compound	space group	case	theory	remark	result
FeCo₂Si	P4/mmm, no. 123	-	DFT (PBEsol)	-	lowest zone-center optical phonon frequency (negative if imaginary) 154.7 cm-1
BaRhSi	P2₁3, no. 198	-	DFT (PBEsol)	-	density of electronic states g(E) within roughly 0.4 eV on either side of the Fermi level 0.707 states/eV per atom
CdSnO₂	Pmn2₁, no. 31	-	rev-vdW-DF2	doubtful: the gap is so narrow that the bands may be crossed or inverted	calculated bandgap 0.12 eV
Zr₂PdAu₃	P4mm, no. 99	-	DFT (PBEsol)	-	density of electronic states g(E) within roughly 0.2 eV on either side of the Fermi level 0.440 states/eV per atom
Hf₂Ti₂IrCu	P4/mmm, no. 123	-2.4% isotropic strain within the (001) plane	HSE06 hybrid DFT	-	density of electronic states g(E) within roughly 0.2 eV on either side of the Fermi level 0.367 states/eV per atom
Ca₂CrTaO₆	C2/m, no. 12	-	r2SCAN meta-GGA	-	largest local spin magnetic moment μ_spin 2.788 μ_B
LaZn₄	Cmcm, no. 63	+5.4% shear deformation between [001] and [100]	r2SCAN meta-GGA	-	calculated bandgap 0.00 eV
C₄₈H₂₀I₄	P1̄, no. 2	-	r2SCAN+D3(BJ)	doubtful	electron effective mass m* 2.82 m_e